{"formula": "ScSbS₃", "sg": "P2₁/m", "xc": "r2SCAN+rVV10", "volume [Å3/atom]": 23.2}